First-principles data

Calculations on the recoil ejection of MoBr2 from the surface of (110) surface of molybdenum, initially bare, with 7.2 bromine atoms added per square nanometer (outward normal recoil on the MoBr2 moiety as a whole, bridging ligands shared with neighbours included, surface coordination 10 Mo-Mo/4 Br-Mo, Mo 2.08 Å down from the highest atom, 0.84 nm² surface cell, 0 K, 9.642 eV, one trajectory) with r²SCAN molecular dynamics yield a greatest force pulling the MoBr2 back of 4.40 eV/Å, a rise of the MoBr2 at the greatest force of 1.16 Å, an angle of its flight from the normal (as the MoBr2 comes clear) of 10 degrees, a kinetic energy of its lateral motion (as the MoBr2 comes clear) of 0.01 eV, a kinetic energy of its rotation and vibration (as the MoBr2 comes clear) of 0.33 eV and a kinetic energy of the slab (as the MoBr2 comes clear) of 0.73 eV.